Computed values

Compound	System	Theory	Remark	QCC C_Q for In-115 [MHz]
InGaZnO4 (amorphous)	In atom (bonded to 6 O at 2.17 to 2.25 Å), defect-free, quenched sample 4	r2SCAN with semicore states	such values missed their lab check, which had only other elements; a learned potential made the glass	172